Formula & Symmetry & Case & Functional & Remark & Result \\
\hline
Sr3ZnN & Pm-3m & neutral N vacancy, 35-atom cell & r2SCAN & - & mean outward shift of the defect site's first shell of neighbours 0.198 Å; largest shift of a host atom 0.200 Å \\
AlGaAu$_{2}$Y & P4/nmm, #129 & neutral Au-site vacancy (4-fold site), simulation box of 30 atoms & r2SCAN & - & mean outward shift of the defect site's first shell of neighbours -0.254 Å; largest shift of a host atom 0.257 Å \\
SnTl$_{2}$O$_{3}$ & Pnma, #62 & neutral Tl-site vacancy (4-fold site), simulation box of 48 atoms & r2SCAN & - & mean outward shift of the defect site's first shell of neighbours 0.104 Å; largest shift of a host atom 0.581 Å \\
Al$_{2}$Cu$_{3}$Ti$_{5}$ & P3m1, #156 & neutral Cu-site vacancy (site 3 of 3), simulation box of 40 atoms & r2SCAN & - & mean outward shift of the defect site's first shell of neighbours -0.019 Å; largest shift of a host atom 0.112 Å \\
TiTa$_{3}$Mg$_{4}$N$_{8}$ & R-3m, #166 & neutral Ta-site vacancy, simulation box of 32 atoms & r2SCAN & - & mean outward shift of the defect site's first shell of neighbours 0.091 Å; largest shift of a host atom 0.292 Å \\
trigonal K$_{3}$TiNb$_{2}$O$_{9}$ & #164 & neutral Nb-on-K antisite (site 2 of 2), 30-atom host supercell & r2SCAN & - & mean outward shift of the defect site's first shell of neighbours -0.027 Å; largest shift of a host atom 0.291 Å \\
Ir$_{2}$FeMg & Fm-3m, #225 & neutral antisite Ir on the Mg sublattice, simulation box of 32 atoms & r2SCAN & - & mean outward shift of the defect site's first shell of neighbours -0.001 Å; largest shift of a host atom 0.017 Å \\
copper indium ditelluride & Pmn2$_{1}$, #31 & neutral antisite Cu on the Te sublattice (next to 3 Cu and 1 In), simulation box of 32 atoms & r2SCAN & doubtful: a label or description may not fit the structure that was computed & mean outward shift of the defect site's first shell of neighbours -0.598 Å \\
Ir$_{6}$SrSiAs$_{3}$ & P-6m2, #187 & neutral As-site vacancy, simulation box of 33 atoms & r2SCAN & - & mean outward shift of the defect site's first shell of neighbours 0.011 Å; largest shift of a host atom 0.189 Å \\
Al$_{3}$InP$_{2}$As$_{2}$ & P-4m2, #115 & neutral antisite As on the P sublattice, simulation box of 32 atoms & r2SCAN & - & mean outward shift of the defect site's first shell of neighbours 0.056 Å; largest shift of a host atom 0.058 Å \\
AlZnCoRh & F-43m, #216 & neutral antisite Zn on the Co sublattice, simulation box of 32 atoms & r2SCAN & - & mean outward shift of the defect site's first shell of neighbours 0.081 Å; largest shift of a host atom 0.101 Å \\
Mo2Ru3Co3 & Amm2 & neutral Mo vacancy (site 1 of 2), 32-atom cell & r2SCAN & - & mean outward shift of the defect site's first shell of neighbours -0.033 Å; largest shift of a host atom 0.106 Å \\
Pt$_{4}$SSe$_{5}$Te$_{2}$ & P1, #1 & neutral Pt-site vacancy (site 1 of 4), simulation box of 24 atoms & r2SCAN+rVV10 & - & mean outward shift of the defect site's first shell of neighbours -0.112 Å; largest shift of a host atom 0.676 Å \\
Si$_{4}$C$_{3}$Ge & Pm, #6 & neutral Si-site vacancy (site 4 of 8), simulation box of 32 atoms & r2SCAN & - & mean outward shift of the defect site's first shell of neighbours 0.191 Å; largest shift of a host atom 0.404 Å \\
InZnHf$_{4}$N$_{2}$ & P-6m2, #187 & neutral N-site vacancy, simulation box of 32 atoms & r2SCAN & - & mean outward shift of the defect site's first shell of neighbours 0.034 Å; largest shift of a host atom 0.044 Å \\
PtWNb$_{14}$ & Cmmm, #65 & neutral Nb-site vacancy (site 3 of 6), simulation box of 32 atoms & r2SCAN & - & mean outward shift of the defect site's first shell of neighbours -0.066 Å; largest shift of a host atom 0.090 Å \\
Hf3Nb3TiC7 & Cm & neutral Hf vacancy (site 3 of 3), 42-atom cell & r2SCAN & - & mean outward shift of the defect site's first shell of neighbours 0.101 Å; largest shift of a host atom 0.107 Å \\
GaCo$_{6}$MgC$_{2}$ & Fm-3m, #225 & neutral C-site vacancy, simulation box of 40 atoms & r2SCAN & - & mean outward shift of the defect site's first shell of neighbours -0.062 Å; largest shift of a host atom 0.062 Å \\
PdFe$_{4}$Hf & F-43m, #216 & neutral antisite Hf on the Fe sublattice, simulation box of 24 atoms & r2SCAN & - & mean outward shift of the defect site's first shell of neighbours 0.070 Å; largest shift of a host atom 0.115 Å \\
CdAuCsSe$_{2}$ & C2/m, #12 & neutral Au-site vacancy, simulation box of 30 atoms & r2SCAN & - & mean outward shift of the defect site's first shell of neighbours -0.029 Å; largest shift of a host atom 0.131 Å \\
In$_{7}$PAs$_{4}$Sb$_{2}$ & R3m, #160 & neutral Sb-site vacancy (site 1 of 2), simulation box of 42 atoms & r2SCAN & - & mean outward shift of the defect site's first shell of neighbours -0.401 Å; largest shift of a host atom 0.651 Å \\
VScF$_{6}$ & Fm-3m, #225 & neutral vanadium-site vacancy, simulation box of 32 atoms & r2SCAN & - & mean outward shift of the defect site's first shell of neighbours 0.159 Å; largest shift of a host atom 0.159 Å \\
Zn$_{2}$Cd$_{3}$SSe$_{4}$ & Cm, #8 & neutral Zn-site vacancy (site 1 of 2), simulation box of 30 atoms & r2SCAN & - & mean outward shift of the defect site's first shell of neighbours -0.042 Å; largest shift of a host atom 0.300 Å \\
NbWMo2Se8 & Imm2 & neutral W-on-Se antisite (site 2 of 4), 24-atom cell & r2SCAN+rVV10 & - & mean outward shift of the defect site's first shell of neighbours -0.158 Å; largest shift of a host atom 0.285 Å \\
Zn$_{2}$Pd$_{9}$V & P4/mmm, #123 & neutral vanadium-site vacancy, simulation box of 48 atoms & r2SCAN & - & mean outward shift of the defect site's first shell of neighbours 0.022 Å; largest shift of a host atom 0.050 Å \\
Ga$_{2}$Rh$_{2}$Sr & I4/mmm, #139 & neutral Sr-site vacancy, simulation box of 25 atoms & r2SCAN & - & mean outward shift of the defect site's first shell of neighbours -0.009 Å; largest shift of a host atom 0.046 Å \\
Tl3TaS3Se & R3m & neutral Tl vacancy, 32-atom cell & r2SCAN & - & mean outward shift of the defect site's first shell of neighbours -0.007 Å; largest shift of a host atom 0.308 Å \\
tetragonal Al1 Ga1 In2 Sb4 & P-4m2 & neutral antisite aluminum on the gallium sublattice (Al$_{\mathrm{Ga}}$), 32-atom host supercell & r2SCAN & - & mean outward shift of the defect site's first shell of neighbours 0.007 Å; largest shift of a host atom 0.008 Å \\
ZnIr$_{4}$La$_{2}$Ge$_{3}$ & P-4m2, #115 & neutral Ir-site vacancy (site 1 of 3), simulation box of 30 atoms & r2SCAN & - & mean outward shift of the defect site's first shell of neighbours -0.132 Å; largest shift of a host atom 0.169 Å \\
Co2PtPdSi2 & P4mm & neutral Pd-on-Si antisite (next to 4 Co, 4 Pd and 1 Pt), 24-atom cell & PBEsol & - & mean outward shift of the defect site's first shell of neighbours 0.098 Å; largest shift of a host atom 0.335 Å \\
FrHClBr & Pm, #6 & neutral Fr-site vacancy, simulation box of 32 atoms & r2SCAN & - & mean outward shift of the defect site's first shell of neighbours 0.062 Å; largest shift of a host atom 0.207 Å \\
Pt$_{4}$MoHfSi$_{6}$ & Pm, #6 & neutral Si-site vacancy (next to 2 Hf, 4 Pt and 2 Si), simulation box of 24 atoms & r2SCAN & - & mean outward shift of the defect site's first shell of neighbours 0.058 Å; largest shift of a host atom 0.337 Å \\